First-principles data

DFT-PBE run on D022 titanium trialuminide, uniaxial [110] strain of -2.4% finished: lowest Γ-point phonon frequency excluding acoustic modes (imaginary reported as negative) = 197.5 cm^-1
PET-OMat-S (machine-learned potential) run on AuNi6Al in P4/mmm, No. 123 finished: lowest Γ-point phonon frequency excluding acoustic modes (imaginary reported as negative) = 111.0 cm^-1
PET-OMat-S (machine-learned potential) run on Na2Cu2SeTe in P4mm, No. 99 finished: lowest Γ-point phonon frequency excluding acoustic modes (imaginary reported as negative) = -25.69 cm^-1
SevenNet-0 (machine-learned potential) run on CrFeZnAl in P4mm, No. 99 finished: lowest Γ-point phonon frequency excluding acoustic modes (imaginary reported as negative) = 116.7 cm^-1
DFT (LDA) run on Ga2NP in P3m1, +2.4% uniaxial strain along [0001] finished: lowest Γ-point phonon frequency excluding acoustic modes (imaginary reported as negative) = 92.96 cm^-1
PET-OMat-S (machine-learned potential) run on In3Ga3P2As4 in Cm finished: lowest Γ-point phonon frequency excluding acoustic modes (imaginary reported as negative) = 42.04 cm^-1
DFT-PBE run on Zn2SSe in P3m1, No. 156, pressurized to 1 GPa finished: lowest Γ-point phonon frequency excluding acoustic modes (imaginary reported as negative) = 45.38 cm^-1
PET-MAD-S 1.6 (machine-learned potential) run on ScGa2Al3N6 in Cm, No. 8 finished: lowest Γ-point phonon frequency excluding acoustic modes (imaginary reported as negative) = 133.4 cm^-1
MACE-MPA-0 (machine-learned potential) run on Fe3Ga3N4Cl4 in Imm2, No. 44 finished: lowest Γ-point phonon frequency excluding acoustic modes (imaginary reported as negative) = 60.37 cm^-1
DFT-PBEsol run on cubic cesium antimonide, uniaxial [110] strain of -2.4% finished: lowest Γ-point phonon frequency excluding acoustic modes (imaginary reported as negative) = 40.07 cm^-1
DFT-PBEsol run on 4H-silicon finished: lowest Γ-point phonon frequency excluding acoustic modes (imaginary reported as negative) = 83.78 cm^-1
PET-OMat-S (machine-learned potential) run on AgCuCoSn in F-43m, No. 216 finished: lowest Γ-point phonon frequency excluding acoustic modes (imaginary reported as negative) = 119.0 cm^-1
DFT-PBEsol run on MoCoSi in F-43m, No. 216 finished: lowest Γ-point phonon frequency excluding acoustic modes (imaginary reported as negative) = 276.2 cm^-1
BLYP run on LaAgO2 in P6_3/mmc, No. 194 finished: lowest Γ-point phonon frequency excluding acoustic modes (imaginary reported as negative) = 29.61 cm^-1, mean high-frequency relative permittivity = 4.512, zero-frequency electronic refractive index (directional average) = 2.124, Δn (ne − no) = 0.002
SevenNet-l3i5 (machine-learned potential) run on TaNbC2 in P-3m1 finished: lowest Γ-point phonon frequency excluding acoustic modes (imaginary reported as negative) = 100.5 cm^-1
PET-OMat-S (machine-learned potential) run on TaCu in R-3m finished: lowest Γ-point phonon frequency excluding acoustic modes (imaginary reported as negative) = 99.49 cm^-1
Stillinger-Weber (force field) run on Cd2SSe in P3m1, No. 156 finished: lowest Γ-point phonon frequency excluding acoustic modes (imaginary reported as negative) = 55.55 cm^-1
SevenNet-0 (machine-learned potential) run on InGaScAlSe6 in R3, No. 146 finished: lowest Γ-point phonon frequency excluding acoustic modes (imaginary reported as negative) = 30.43 cm^-1
DFT (LDA) run on ScGa2AlSe6 in R3, No. 146 finished: lowest Γ-point phonon frequency excluding acoustic modes (imaginary reported as negative) = 72.50 cm^-1
PET-MAD-S 1.6 (machine-learned potential) run on CdPbAs2 in P-4m2, No. 115 finished: lowest Γ-point phonon frequency excluding acoustic modes (imaginary reported as negative) = 36.58 cm^-1
DFT-PBE run on Au3Cd in Pm-3m, No. 221, pressurized to 3 GPa finished: lowest Γ-point phonon frequency excluding acoustic modes (imaginary reported as negative) = 71.03 cm^-1
rVV10 run on AlB5Sb6 in P-62m, No. 189 finished: lowest Γ-point phonon frequency excluding acoustic modes (imaginary reported as negative) = -165.4 cm^-1
PET-OMat-S (machine-learned potential) run on Ti3InN4 in Pm-3m, No. 221 finished: lowest Γ-point phonon frequency excluding acoustic modes (imaginary reported as negative) = 132.2 cm^-1
revPBE+D3(BJ) run on LuGaAl2O6 in R3, No. 146 finished: lowest Γ-point phonon frequency excluding acoustic modes (imaginary reported as negative) = 147.9 cm^-1
PET-MAD-S 1.6+D3(BJ) (machine-learned potential) run on Zn2PI in R3m, No. 160 finished: lowest Γ-point phonon frequency excluding acoustic modes (imaginary reported as negative) = 53.09 cm^-1
PET-MAD-S 1.6 (machine-learned potential) run on PbHgSe2, 2D slab, biaxially strained in plane by -1.5% finished: lowest Γ-point phonon frequency excluding acoustic modes (imaginary reported as negative) = 12.02 cm^-1
DFT-PBE run on β-quartz silica, under biaxial strain of +4.5% in the (0001) plane finished: lowest Γ-point phonon frequency excluding acoustic modes (imaginary reported as negative) = 79.60 cm^-1
DFT-PBE run on InGaO3 in R-3, No. 148, under biaxial strain of +1% in the (0001) plane finished: lowest Γ-point phonon frequency excluding acoustic modes (imaginary reported as negative) = 122.8 cm^-1
PET-OMat-S (machine-learned potential) run on NaPtGe3 in I4mm finished: lowest Γ-point phonon frequency excluding acoustic modes (imaginary reported as negative) = 71.89 cm^-1
DFT-PBEsol run on ZrSiO4 in F-43m, on the lattice of GeSiO4 finished: lowest Γ-point phonon frequency excluding acoustic modes (imaginary reported as negative) = -321.6 cm^-1
SevenNet-l3i5 (machine-learned potential) run on Si3GeSn2 in I-4m2, No. 119, pressurized to 1 GPa finished: lowest Γ-point phonon frequency excluding acoustic modes (imaginary reported as negative) = 75.30 cm^-1
DFT-PBE run on SrGaSnH in P3m1 finished: lowest Γ-point phonon frequency excluding acoustic modes (imaginary reported as negative) = 97.19 cm^-1